Calculated properties

compound	symmetry	system	theory	remark	result
Ti(CH3)Cl3* → Ti(CH3)Cl2* + Cl* on Si-terminated C54-TiSi2(111) (8.8 preadsorbed Si/nm²)	-	supercell area of 1.36 nm²	RPBE//rev-vdW-DF2	the reactant is unbound in this method, so this means little	intrinsic activation energy of the surface step, from the adsorbed reactant 0.39 eV
zinc-blende AlAs	F-43m	vacancy of Al, net spin 2 μB at charge -1 and 1 μB at charge -2	r²SCAN	the spin is unsure; this method missed its lab check	(1-/2-) double acceptor level above the valence band 0.87 eV; (1-/2-) double acceptor level below the conduction band 0.94 eV
adsorbate-free (111) surface of CoSi2 with Si/Co/Si as its top three atomic layers	-	Cl atom (bonded to Si and Co of the surface) of reacted WOCl4 (split into Cl2OW (on Co and Si), Cl (on Si) and Cl (on Co and Si)), θ = 0.91 nm⁻²	RPBE ΔSCF on r2SCAN+rVV10 geometries	not checked against measurements; other products may be lower	Cl 2p3/2 binding energy shift relative to Cl bonded to W in gas-phase WOCl4 (work function of the adsorbate-free surface added) -2.11 eV
dissociation of adsorbed Si2H6 into adsorbed SiH3SiH2 and H on Si-precovered Mo(321) (5.4 Si atoms per nm²)	-	supercell area of 1.11 nm²	rev-vdW-DF2	-	d(Si–H) at the transition state for the bond being cleaved 1.84 Å; magnitude of the imaginary vibrational wavenumber at the saddle point, slab kept rigid 445 cm^-1; net charge on the adsorbate at the saddle point (Bader partitioning) -0.72 e; E_ZPE(TS) − E_ZPE(IS) -0.06 eV
Zn at the Σ5 (001) twist grain boundary in fcc Ir	-	one solute atom per 0.74 nm²	r²SCAN	only its sign was checked against measurements	solute-induced change in the work of separation per solute atom in the Rice-Wang model, solute staying where cleavage leaves it (negative = embrittling) -0.49 eV; change in work of separation per unit area (solute left in its as-cleaved position) -0.11 J/m²
C-type yttrium oxide	-	Ge on the Y site neighboring Ge on the Y site, charge -1, spin 1/2, on the Y site with 6 O at a mean 2.28 Å and the Y site with 6 O at a mean 2.28 Å, about C1 symmetry, nucleus: Ge with 3 O at 1.92 to 2.03 Å, part of the defect, 3.73 Å from the atom with the most spin	HSE06	this charge is never the stable one	⁷³Ge NQCC (eQV_zz/h) 63.7 MHz; electric field gradient asymmetry parameter 0.48; integrated spin magnetization in the atom's Voronoi volume 0.001 electrons; p-projected spin magnetization within the atom's PAW sphere 0.001 electrons
romarchite (tin monoxide)	-	K on the Sn site neighboring Y on the Sn site, charge 0, atom: Y with 4 O at 2.15 to 2.25 Å, part of the defect	HSE06 ΔSCF on r2SCAN geometries	such values missed their lab check, which had only other elements	Y 3d core-level binding energy shift relative to substitutional Y on the Sn site in charge state +1 -0.42 eV
tetragonal copper dialuminide (CuAl2)	I4/mcm	suspended (100)-oriented film, 1.1 nm in thickness,, 11-layer slab, Al-terminated on both sides, outermost Al–Al interlayer spacing 1.09 Å before relaxation, ordered N adlayer on the top surface at 3.5 atoms/nm²	r²SCAN	partly reconstructed from the ideal cut	relaxed interlayer distance between layers 1 and 2 from the top 1.019 Å; relaxed interlayer distance between layers 2 and 3 from the top 0.709 Å; relaxed interlayer distance between layers 3 and 4 from the top 1.205 Å
gaseous BMe2(SiMe3)	-	name: dimethyl(trimethylsilyl)borane	binary-encounter-Bethe (BEB) theory on G0W0 levels//ωB97X-D3(BJ)	not checked against measurements	total electron-impact ionization cross section Q_ion(70 eV) 22.3 Å²; total electron-impact ionization cross section Q_ion(100 eV) 21.2 Å²; total electron-impact ionization cross section Q_ion(200 eV) 16.3 Å²; total electron-impact ionization cross section Q_ion(500 eV) 9.33 Å²; total electron-impact ionization cross section Q_ion(1000 eV) 5.60 Å²
cubic platinum dialuminide (PtAl2)	Fm-3m	W on the Pt site	r²SCAN	not checked against measurements	defect formation energy of dissolved W, chemical potentials fixed by bulk W and bulk Pt 5.30 eV
amorphous GaZnO_x (Ga/Zn = 5/1)	-	O atom (bonded to 1 Ga and 2 Zn; 2.08 Å from the defect) at interstitial H (charge +1; as a hydroxyl; nearest metals Ga at 2.4 Å, Zn at 2.6 Å, Ga at 2.6 Å, Zn at 3.1 Å and Ga at 3.1 Å)	LAK on r2SCAN geometries	such values missed their lab check; a learned potential made the glass; includes a lasting rearrangement of the glass	¹⁷O quadrupolar coupling constant C_Q 4.70 MHz
gaseous GeOI2	-	name: diiodooxogermanium	binary-encounter-Bethe (BEB) theory on G0W0 levels//ωB97X-D3(BJ)	not checked against measurements	electron-impact ionization rate constant (Maxwellian EEDF, Te = 2 eV) 5.1e-16 m³/s; electron-impact ionization rate constant (Maxwellian EEDF, Te = 3 eV) 4.2e-15 m³/s; electron-impact ionization rate constant (Maxwellian EEDF, Te = 5 eV) 2.6e-14 m³/s; electron-impact ionization rate constant (Maxwellian EEDF, Te = 10 eV) 1.2e-13 m³/s
dissociation of adsorbed Al(CH3)ClF into adsorbed Al(CH3)Cl and F on the Al/Ru-terminated RuAl(110) surface	-	-	harmonic transition-state theory on rev-vdW-DF2	this method missed its lab check on barriers; no saddle was found on the path	log10 of the forward rate coefficient in s⁻¹ at 200 °C 7.6; log10 of the forward rate coefficient in s⁻¹ at 300 °C 8.8; log10 of the forward rate coefficient in s⁻¹ at 400 °C 9.6; log10 of the probability of reaction per surface impingement from the gas at 300 °C 0.0
HZO (HfZrO4)	Pc	Ga on the Hf site neighboring Si on the Hf site, polar orthorhombic phase, Hf and Zr in alternate (001) planes, charge 0, spin 1/2, about C1 symmetry, nucleus: O with 1 Ga at 1.89 Å, 1 Zr at 2.15 Å and 1 Hf at 2.22 Å, 2.99 Å from the atom with the most spin	HSE06	a lower, rearranged state exists	¹⁷O hyperfine coupling (Axx + Ayy + Azz)/3 -3.29 MHz; ¹⁷O anisotropic HFCC A_aniso (A∥ = A_iso + 2A_aniso) -3.02 MHz; CQ(¹⁷O) -4.02 MHz; electric field gradient asymmetry parameter 0.68; integrated spin magnetization in the atom's Voronoi volume 0.016 electrons; net s-electron spin within the atom's projector augmented-wave sphere 0.001 electrons
amorphous InZnO_x (In/Zn = 2/1)	-	O atom (bonded to 4 In at 2.09 to 2.27 Å), defect-free, melt-quenched sample 4	r2SCAN with semicore states	such values missed their lab check; a learned potential made the glass	¹⁷O quadrupolar coupling constant C_Q -2.54 MHz
AlH3I adsorbed on Al-terminated D023-ZrAl3(110)	-	-	rev-vdW-DF2	this method missed its lab check	reaction energy of formation from solid aluminum, gaseous HI and gaseous H2 -2.44 eV